Simulation summary

At the G0W0@ωB97X-D3(BJ)//ωB97X-D3(BJ) level, gaseous Ge(O)H2 (name: dihydridooxogermanium) (remark: not checked against measurements) shows a vertical ionization energy from occupied level 6 (counted from the HOMO, degenerate levels as one) of 28.0 eV.